Simulation summary

monoclinic Ga2InBAs3P (Cm) was studied in DFT (LDA), where its ΔEf equals -0.09 eV/atom.
trigonal Sn2SiS2Se4 (P3m1) was studied in r2SCAN+D3(BJ), where its ΔEf equals -0.42 eV/atom.
tetragonal Al-La-Sn compound AlLaSn (P4/nmm) was studied in rSCAN (remark: doubtful: it includes the strain energy of another functional's geometry), where its ΔEf equals -0.49 eV/atom.
Within r2SCAN+SOC, hexagonal Mo-Rh compound MoRh5 (P-62m) is found to have a ΔEf of -0.17 eV/atom.
orthorhombic Ga2AlAs3 (gallium aluminum arsenide) (Cmc2_1) was studied in revTPSS (remark: doubtful: it includes the strain energy of another functional's geometry), where its ΔEf equals -0.35 eV/atom.
rhombohedral SiP (R3m) was studied in rev-vdW-DF2, where its ΔEf equals -0.14 eV/atom. In experiments on SiP (Cmc21), the formation enthalpy is -62 kJ/mol, or -0.321 eV/atom (298 K, relative to white phosphorus).
As4O5 (P21/m) was studied in PBEsol+D3(BJ) (remark: doubtful: it includes the strain energy of another functional's geometry), where its ΔEf equals -1.06 eV/atom.
Within DFT-PBEsol, tetragonal Sr2OPo (P4/nmm) is found to have a ΔEf of -2.16 eV/atom.
Within r2SCAN+D3(BJ)-ATM, monoclinic ScGa5N6 (scandium gallium nitride) (Cm) (remark: doubtful: it includes the strain energy of another functional's geometry) is found to have a ΔEf of -0.85 eV/atom.
Zr2AgAl2 (P4/mbm) was studied in r2SCAN+rVV10 (remark: doubtful: it includes the strain energy of another functional's geometry), where its ΔEf equals -0.41 eV/atom.
Within DFT (LDA), monoclinic ordered Hf0.75Zr0.25S2 (P2/m) (remark: doubtful: it includes the strain energy of another functional's geometry) is found to have a ΔEf of -1.60 eV/atom.
chalcopyrite SnCdP2 (I-42d) was studied in DFT-PBEsol, where its ΔEf equals -0.09 eV/atom. Experiment gives it a formation enthalpy of -89.8 kJ/mol, or -0.233 eV/atom.